First-principles data

crystal & symmetry & method & result \\
\hline
AcTaS4 & #141 & r2SCAN+rVV10 & electric field gradient Vzz at S 1.24 ×10²¹ V/m²; EFG asymmetry (S) 0.71; unsigned quadrupole coupling constant (QCC) of S 2.08 MHz; highest S NQR frequency 1.12 MHz \\
VRhPdZn & #99 & r²SCAN & electric field gradient Vzz at V 0.84 ×10²¹ V/m²; EFG asymmetry (V) 0.10; unsigned quadrupole coupling constant (QCC) of V 1.06 MHz; highest V NQR frequency 0.227 MHz; electric field gradient Vzz at Rh 3.63 ×10²¹ V/m²; EFG asymmetry (Rh) 0.22 \\